Simulation summary

Compound & Theory & Remark & Calculated electronic gap counting tail states [eV] \\
\hline
non-crystalline 58.7Al2O3·41.3SiO2 & HSE06 & a learned potential made the glass & 5.338 \\